## Nb2CAs MAX phase
PBE results
formation energy: -0.67 eV/atom

## monoclinic Sr2CoO3Cl in P21/m, no. 11
r2SCAN+U results
formation energy: -2.43 eV/atom

## elpasolite K2LiScF6
HSE06 results
formation energy: -3.48 eV/atom

## tetragonal Hg2SiTe4 in I41/a, no. 88
PBE results
formation energy: -0.06 eV/atom

## Sr2Pd2Al in I4/mmm
r2SCAN results
formation energy: -0.42 eV/atom

## rhombohedral PaOF3 in R3m, no. 160
r2SCAN+rVV10 results
formation energy: -3.90 eV/atom

## Th2AlSn in Fm-3m
r2SCAN results
formation energy: -0.25 eV/atom

## tetragonal CaHI in P4/nmm, no. 129
vdW-DF-cx results
formation energy: -1.19 eV/atom

## Na2CeCl6 in R-3
r2SCAN+rVV10 results
formation energy: -2.22 eV/atom

## monoclinic TiTeCl2 in C2/m, no. 12
r2SCAN+U+rVV10 results
formation energy: -1.37 eV/atom

## tetragonal KMn4NCl6 in P-421m, no. 113
r2SCAN+U results
formation energy: -1.43 eV/atom

## RbTaSe3 in Cmc21
r2SCAN+rVV10 results
formation energy: -1.13 eV/atom

## orthorhombic ThFe2Be2 in Fmmm, no. 69
r2SCAN results
formation energy: 0.12 eV/atom

## hexagonal LuNiAs in P63/mmc, no. 194
r2SCAN results
formation energy: -1.10 eV/atom

## monoclinic ordered CuGa0.5Al0.5Se2 in Pc, no. 7
r2SCAN results
formation energy: -0.66 eV/atom

## monoclinic CuMnCl4 in P21/c, no. 14
r2SCAN+rVV10 results
formation energy: -1.22 eV/atom

## half-Heusler ErNiSb in F-43m
r2SCAN results
formation energy: -1.01 eV/atom

## NiAlBO4 in Pnma
r2SCAN+U results
formation energy: -2.55 eV/atom

## tetragonal BaAg4Ga4 in I422, no. 97
r2SCAN results
formation energy: -0.16 eV/atom

## hexagonal SrO in P63/mmc, no. 194
r2SCAN results
formation energy: -2.93 eV/atom
measured: SrO (NaCl type, Fm-3m): formation enthalpy = -592 kJ/mol (298 K)

## monoclinic Y2TiVO6 in P21/c, no. 14
PBE results
formation energy: -3.09 eV/atom

## Tm3Pd4Zn4 in Immm
PBE results
formation energy: -0.70 eV/atom

## KNaCr2O4 in R-3m
r2SCAN+U results
formation energy: -2.20 eV/atom

## monoclinic NaCu3S2 in C2/m, no. 12
HSE06 results
formation energy: -0.54 eV/atom

## tetragonal K3CrO4 in I-42m, no. 121
PBE results
formation energy: -1.83 eV/atom

## orthorhombic MgCuP in Pnma, no. 62
r2SCAN+rVV10 results
formation energy: -0.51 eV/atom

## orthorhombic CuAlGeS4 in Imma, no. 74
r2SCAN results
formation energy: -0.69 eV/atom

## Sr2NiCrO5 in Ima2
r2SCAN+U results
formation energy: -2.35 eV/atom

## Na4Ti2Ta2O11 in R-3m
r2SCAN+U results
formation energy: -2.86 eV/atom

## trigonal Cu2MgSe2 in P-3m1, no. 164
r2SCANh results
formation energy: -0.68 eV/atom

## NaBa3TaO6 in R-3c
r2SCANh results
formation energy: -2.99 eV/atom

## triclinic InPO4·H2O in P-1, no. 2
PBE results
formation energy: -1.68 eV/atom